Simulation summary

[HSE06] B1 cadmium(II) oxide, uniaxial strain ∥ [001]: -2.4%, transverse dimensions constant: frequency of the lowest Γ-point optical mode (negative values denote imaginary frequencies) = 245.1 cm⁻¹